DFT results

At the GGA-PBEsol level, Ta2S5 (C2/c) shows a direction-averaged hole mass m$_h$ (harmonic mean) of 0.232 mₑ. According to LDA, Mo4Te7Se (Cm) (-1.2% biaxial strain in the (100) plane) (remark: doubtful) has a direction-averaged hole mass m$_h$ (harmonic mean) of 2.096 mₑ. At the r²SCAN level, K$_3$Ag$_2$AuAs$_2$ (C2/m) (-2.4% biaxial strain parallel to (001)) shows a direction-averaged hole mass m$_h$ (harmonic mean) of 0.397 mₑ, a strain-induced change in total energy of 5.103 meV/atom and a half-trace of the in-plane stress tensor (compression negative) of -1.278 GPa. According to WC, Ga$_2$AlP$_3$ (Cm) (+2% equibiaxial strain in (010), other strain components zero) has a direction-averaged hole mass m$_h$ (harmonic mean) of 0.287 mₑ. According to LDA, C$_{10}$H$_4$N$_4$S$_4$ (P2$_1$/c) (6 GPa) has a direction-averaged hole mass m$_h$ (harmonic mean) of 0.849 mₑ. According to PBEsol+D3(BJ), SO$_2$ (Aea2) (6 GPa) has a direction-averaged hole mass m$_h$ (harmonic mean) of 1.386 mₑ. According to r²SCAN, YLu$_2$TaO$_7$ (Cmcm) has a direction-averaged hole mass m$_h$ (harmonic mean) of 1.614 mₑ. According to r²SCAN+D3(BJ), Br$_3$F (Cmc2$_1$) (2 GPa) has a direction-averaged hole mass m$_h$ (harmonic mean) of 1.649 mₑ. At the GGA-PBEsol level, Li$_3$AsO$_4$ (P-43n) (-3% biaxial strain parallel to (001)) shows a direction-averaged hole mass m$_h$ (harmonic mean) of 1.663 mₑ, a median photon energy hν for optical transitions of 9.784 eV, a strain-induced change in total energy of 10.06 meV/atom and a half-trace of the in-plane stress tensor (compression negative) of -5.115 GPa. At the AM05 level, InTaO4 (Cmcm) (-0.8% biaxial strain in the (001) plane) shows a direction-averaged hole mass m$_h$ (harmonic mean) of 1.452 mₑ. According to rev-vdW-DF2, As2STe2 (R-3m) (remark: doubtful) has a direction-averaged hole mass m$_h$ (harmonic mean) of 0.361 mₑ. According to TM, Kr (Fm-3m) (4.5 GPa) (remark: doubtful) has a direction-averaged hole mass m$_h$ (harmonic mean) of 1.186 mₑ.